crystal  case  theory  remark  result
gas-phase reaction ZnHEt → ZnH + Et  -  PBE0-D3(BJ)  the same calculation in ωB97M-V missed its lab check  DH_298 (bond dissociation enthalpy) 267.5 kJ/mol; entropy change of the reaction at 298 K and 1 bar 162 J/(mol K)
gas-phase reaction Al(NMe2)2 → Al(NMe2) + NMe2  -  r²SCAN-D4//PBE0-D3(BJ)  not checked against measurements  DH_298 (bond dissociation enthalpy) 203.0 kJ/mol
gas-phase reaction Rh(MeCp)(CO)2 → Rh(CO)2 + MeCp  -  CCSD(T)//PBE0-D3(BJ)  not checked against measurements  DH_298 (bond dissociation enthalpy) 390.7 kJ/mol
the gas-phase reaction Y(OSiMe3)3 → Y(OSiMe3)2 + OSiMe3  -  r²SCAN-D4//PBE0-D3(BJ)  not checked against measurements  DH_298 (bond dissociation enthalpy) 510.3 kJ/mol
gas-phase reaction BiMe2Ph → BiMe2 + Ph  -  r²SCAN-D4//PBE0-D3(BJ)  not checked against measurements  DH_298 (bond dissociation enthalpy) 231.7 kJ/mol
gas-phase reaction Ga(OEt) → Ga + OEt  -  r²SCAN-D4//PBE0-D3(BJ)  not checked against measurements  DH_298 (bond dissociation enthalpy) 382.2 kJ/mol
gas-phase reaction MoCl5(PH3) → MoCl5 + PH3  -  PBE0-D3(BJ)  this method missed its lab check  DH_298 (bond dissociation enthalpy) 68.1 kJ/mol; entropy change of the reaction at 298 K and 1 bar 130 J/(mol K)
gas-phase reaction MoO2(OH)2 → MoO2(OH) + OH  -  PBE0-D3(BJ)  not checked against measurements  DH_298 (bond dissociation enthalpy) 444.3 kJ/mol; entropy change of the reaction at 298 K and 1 bar 168 J/(mol K)
gas-phase reaction MgCp(CF3) → MgCp + CF3  -  CCSD(T)//PBE0-D3(BJ)  not checked against measurements  DH_298 (bond dissociation enthalpy) 289.4 kJ/mol
the gas-phase reaction SnH3Et → SnH2Et + H  -  ωB97M-V//PBE0-D3(BJ)  -  DH_298 (bond dissociation enthalpy) 317.2 kJ/mol; ΔG$_{rxn}$ at 298 K and 1 bar 282 kJ/mol; ΔG$_{rxn}$ at 500 K and 1 bar 258 kJ/mol; ΔG$_{rxn}$ at 700 K and 1 bar 233 kJ/mol
the gas-phase reaction BCl2(SMe) → BCl2 + SMe  -  CCSD(T)//PBE0-D3(BJ)  not checked against measurements  DH_298 (bond dissociation enthalpy) 427.7 kJ/mol
gas-phase reaction InCl3 → InCl2 + Cl  -  ωB97M(2)//PBE0-D3(BJ)  not checked against measurements  DH_298 (bond dissociation enthalpy) 360.0 kJ/mol
gas-phase reaction WF → W + F  -  r²SCAN-D4//PBE0-D3(BJ)  a ground state's spin is unsure  DH_298 (bond dissociation enthalpy) 520.9 kJ/mol
gas-phase reaction Ba(nacnac)2 → Ba(nacnac) + nacnac  nacnac: N,N'-dimethyl-2,4-pentanediiminato  ωB97M-V//PBE0-D3(BJ)  not checked against measurements  DH_298 (bond dissociation enthalpy) 375.1 kJ/mol; ΔG$_{rxn}$ at 298 K and 1 bar 315 kJ/mol; ΔG$_{rxn}$ at 500 K and 1 bar 272 kJ/mol; ΔG$_{rxn}$ at 700 K and 1 bar 229 kJ/mol
gas-phase reaction SiH3(CH2Ph) → SiH3 + CH2Ph  -  ωB97M(2)//PBE0-D3(BJ)  -  DH_298 (bond dissociation enthalpy) 321.6 kJ/mol
gas-phase reaction SnMe → Sn + Me  -  ωB97M-V//PBE0-D3(BJ)  spin-orbit coupling is treated only roughly  DH_298 (bond dissociation enthalpy) 209.9 kJ/mol; ΔG$_{rxn}$ at 298 K and 1 bar 180 kJ/mol; ΔG$_{rxn}$ at 500 K and 1 bar 160 kJ/mol; ΔG$_{rxn}$ at 700 K and 1 bar 139 kJ/mol